DFT results

- monoclinic HfO$_2$(-111), initially bare, with O replaced by 2 Cl at 0.8 per nm², recoil ejection of Hf from the surface, kick along the outward normal to Hf, 5 Hf-O and 2 Hf-Cl bonds to the surface, 1.77 Å below the highest atom, 1.31 nm² cell at 0 K: r2SCAN molecular dynamics (remark: not checked against measurements) estimated outward kinetic energy E$_k$ retained by HfCl$_2$O after ejection by a recoil of 25.53 eV 4.19 eV, estimated outward kinetic energy E$_k$ retained by HfCl$_2$O after ejection by a recoil of 28.31 eV 7.08 eV, estimated outward kinetic energy E$_k$ retained by HfCl$_2$O after ejection by a recoil of 34.81 eV 12.39 eV